Simulation summary

[HSE06] SrScAgTe3 [Cmcm]: formation energy per atom = -1.28 eV atom⁻¹
[PET-OMAD-S (machine-learned potential)] triclinic In2SnS5 [P1]: formation energy per atom = -0.39 eV atom⁻¹
[RPA@r2SCAN] AlN: formation energy per atom = -1.61 eV atom⁻¹ [experiment: formation enthalpy -318 kJ/mol (hexagonal, 298 K)]
[BEEF-vdW] orthorhombic TaCuAl [Imma]: formation energy per atom = -0.26 eV atom⁻¹
[PET-MAD-S 1.6 (machine-learned potential)] monoclinic CaLaMg4As4 [C2/m]: formation energy per atom = -1.14 eV atom⁻¹
[HSE06] tetragonal CoAuSn4 [P4/mmm] (remark: doubtful: it includes the strain energy of another functional's geometry): formation energy per atom = 0.06 eV atom⁻¹
[optB86b-vdW] monoclinic InAlPSb [Cm] (remark: doubtful: it includes the strain energy of another functional's geometry): formation energy per atom = -0.21 eV atom⁻¹
[SCAN+rVV10] Rb2InScS4 [P-3m1]: formation energy per atom = -1.60 eV atom⁻¹